crystal  system  theory  remark  result
atomic H adsorbed on Al-terminated θ-CuAl2(001) precovered with 19.2 H per nm²  supercell area of 1.46 nm²  r2SCAN+rVV10//rev-vdW-DF2  the same calculation in rev-vdW-DF2 missed its lab check on clean surfaces  ΔE_form, H2(g) reference -0.11 eV; change in adsorption energy relative to the clean surface (positive = weaker binding) -0.04 eV
interstitial H atom near the interface of a GeO2 layer on Ge(001)  0.3 Å into the amorphous GeO2 from interface 2, bonded to 1 O at charge +1, bonded to 1 O at charge -1, Fermi level at the VBM of Ge, against H2 molecules  HSE  one site in one model; includes a wider rearrangement of the stack; the H stays a proton, with its electrons on the stack's own atoms; not checked against measurements  formation energy of the defect with charge q = -1 1.27 eV
gaseous MoCp2Cl  name: chlorobis(cyclopentadienyl)molybdenum  binary-encounter-Bethe (BEB) theory on Hartree-Fock orbitals with an ωB97M-V threshold  not checked against measurements; its ionization threshold is unsure  total EI cross section (8 eV) 0.282 Å²
bare Rh(111) surface  ordered monolayer of the carboxylic acid C7HF5O2 (R-COOH → RCOO* + ½ H2, R = pentafluorophenyl), coverage 4.02 molecules nm⁻², 2 per surface cell  rev-vdW-DF2  -  average number of bonds to the surface 2 per molecule; mean O_ads–Rh_surf bond length 2.08 angstrom
surface reaction CH2C(CH2)N(ad) → CH2CN(ad) + CH2(ad) on Si-terminated NiSi2(111) after deposition of 15.6 Si atoms/nm²  supercell area of 1.15 nm²  RPBE//rev-vdW-DF2  the surface itself rearranges; the barrier may be too low, as DFT didn't follow the whole path  coverage-induced shift of the transition-state energy from its clean-surface value, both relative to the gas phase 0.34 eV
oxygen-vacancy–fluorine complex near the interface of an amorphous Al2O3 film on amorphous SiO2  0.5 Å deep in a-Al2O3, measured from interface 2  HSE  one site in one model; not checked against measurements  binding energy with respect to atomic F (positive = exothermic binding), q = 0 → 0 4.92 eV; E_bind of F (isolated-atom reference, positive = stable against loss of the atom), E_F at the amorphous Al2O3 CBM 6.33 eV
outward migration of fluorine at the Si/Ti-terminated (210) surface of TiSi  axes b < c < a, the most weakly bound atom of an adsorbed layer of 10.3 F atoms/nm² (10 per cell), with the others left on the surface, from its most stable site 2.15 to 4.3 Å deep to that up to 2.15 Å deep  rev-vdW-DF2  not checked against measurements; not the effective barrier, as the route passes a lower minimum that would trap the atom  transition-state energy relative to the initial state, excluding zero-point energy 0.82 eV
the gas-phase insertion RuOF4 + SiCl2 → RuO(SiCl2F)F3  -  ωB97M-V//ωB97X-D3(BJ)  this method missed its lab check on transition metals' reaction enthalpies; a species has a lower, rearranged form  enthalpy of reaction at 298 K -366.6 kJ mol⁻¹; ΔG_rxn (100 °C, 1 bar) -308.3 kJ mol⁻¹; ΔG_rxn (200 °C, 1 bar) -291.8 kJ mol⁻¹; ΔG_rxn (300 °C, 1 bar) -275.4 kJ mol⁻¹; ΔG_rxn (400 °C, 1 bar) -259.0 kJ mol⁻¹